First-principles data

B2GP-PLYP-D3(BJ)//ωB97X-D3(BJ) run on gas-phase dissociative ionization e⁻ + Ge(allyl)Me3 → Ge(allyl)Me2⁺ + CH3 + 2 e⁻ (remark: not checked against measurements) finished: thermochemical threshold energy at 0 K = 9.40 eV
r2SCAN-D4//ωB97X-D3(BJ) run on reaction Mo(NH2)4(g) + e⁻ → Mo(NH2)3(g) + NH2⁺(g) + 2e⁻ (remark: not checked against measurements) finished: thermochemical threshold energy at 0 K = 13.90 eV
CCSD(T)//ωB97X-D3(BJ) run on the gas-phase dissociative ionization e⁻ + PbMe → Pb⁺ + CH3 + 2 e⁻ (remark: not checked against measurements) finished: thermochemical threshold energy at 0 K = 8.57 eV
B2GP-PLYP-D3(BJ)//ωB97X-D3(BJ) run on the gas-phase ion-pair formation e⁻ + CF3CH=CHF → CF3CHCF⁺ (rearranged) + H⁻ + e⁻, parent molecule: (E)-1,3,3,3-tetrafluoropropene (remark: not checked against measurements) finished: thermochemical threshold energy at 0 K = 11.20 eV
B2GP-PLYP-D3(BJ)//ωB97X-D3(BJ) run on the gas-phase dissociative electron attachment e⁻ + Mo(EtCp)2H → Mo(EtCp)2 + H⁻ (remark: not checked against measurements) finished: thermochemical threshold energy at 0 K = 2.21 eV
CCSD(T)//ωB97X-D3(BJ) run on gas-phase dissociative electron attachment e⁻ + SiMeBr2 → SiBr2⁻ + CH3 (remark: not checked against measurements) finished: thermochemical threshold energy at 0 K = 0.57 eV
PBE0-D3(BJ)//ωB97X-D3(BJ) run on gas-phase dissociative ionization e⁻ + SiMe(vinyl) → SiMe⁺ + C2H3 + 2 e⁻ (remark: not checked against measurements) finished: thermochemical threshold energy at 0 K = 10.63 eV
CCSD(T)//ωB97X-D3(BJ) run on electron-attachment-induced fragmentation of vapor-phase HCOF into HCO⁻ and neutral F (remark: not checked against measurements) finished: thermochemical threshold energy at 0 K = 4.80 eV
r2SCAN-D4//ωB97X-D3(BJ) run on the gas-phase dissociative ionization e⁻ + Co(SiCl3)(CO) → Co(CO)⁺ + SiCl3 + 2 e⁻ (remark: not checked against measurements) finished: thermochemical threshold energy at 0 K = 10.02 eV
r2SCAN-D4//ωB97X-D3(BJ) run on the gas-phase dissociative ionization e⁻ + InMe(NiPr2) → In(NiPr2) + CH3⁺ + 2 e⁻ (remark: not checked against measurements) finished: thermochemical threshold energy at 0 K = 10.82 eV
B2GP-PLYP-D3(BJ)//ωB97X-D3(BJ) run on gas-phase ion-pair formation e⁻ + Si(OH)2(OEt)2 → Si(OH)2(OEt)⁺ + OEt⁻ + e⁻ (remark: not checked against measurements) finished: thermochemical threshold energy at 0 K = 9.99 eV
CCSD(T)//ωB97X-D3(BJ) run on gas-phase dissociative ionization e⁻ + MoCl(NCMe) → MoCl + MeCN⁺ + 2 e⁻, NCMe: acetonitrile (remark: not checked against measurements; a ground state's spin is unsure) finished: thermochemical threshold energy at 0 K = 13.56 eV